Simulation summary

[HSE06] sapphire (Al2O3), complex formed by a carbon atom occupying an aluminum lattice site and an oxygen vacancy (C_Al–V_O), M_tot = 1 μ_B at q = +2, M_tot = 0 μ_B at q = +1 (remark: one charge is never the lowest (negative U); a lower electronic state was found; one vibration describes it poorly; such values missed their lab check): Huang Rhys factor (charge +2, from the geometry of charge +1) = 24, effective phonon energy (charge +2, along the +2/+1 configuration coordinate) = 104 meV, Huang Rhys factor (charge +1, from the geometry of charge +2) = 53, effective phonon energy (charge +1, along the +2/+1 configuration coordinate) = 57 meV, emission width at 0 K (electron capture at charge +2) = 0.57 eV
[r2SCAN] h-BN [P63/mmc], N on B's site, net spin 0 μB at charge 0 and 1 μB at charge -1 (remark: the same atoms are lower as another defect; one vibration describes it poorly; such values missed their lab check): Huang Rhys factor (charge 0, from the geometry of charge -1) = 32, effective phonon energy (charge 0, along the 0/-1 configuration coordinate) = 60 meV, effective phonon energy (charge -1, along the 0/-1 configuration coordinate) = 35 meV, emission width at 0 K (hole capture at charge -1) = 0.53 eV
[HSE06] alpha-quartz SiO2, complex formed by a zirconium atom occupying a silicon lattice site and a zirconium atom occupying a silicon lattice site (Zr_Si–Zr_Si), total magnetization (μB): 0 for q = 0, 1 for q = -1, metastable minimum for q = -1 (remark: the same atoms are lower as another defect; the pair isn't bound at some charges; one vibration describes it poorly; from an extrapolated curve; such values missed their lab check): Huang Rhys factor (charge -1, from the geometry of charge 0) = 45
[r2SCAN] HfZrO4 [No. 7], hafnium vacancy (V_Hf), total magnetization (μB): 0 for q = -2, 1 for q = -3, metastable minimum for q = -3 (remark: one charge is never the lowest (negative U); one vibration describes it poorly; from an extrapolated curve; such values missed their lab check): Huang Rhys factor (charge -2, from the geometry of charge -3) = 22, Huang Rhys factor (charge -3, from the geometry of charge -2) = 83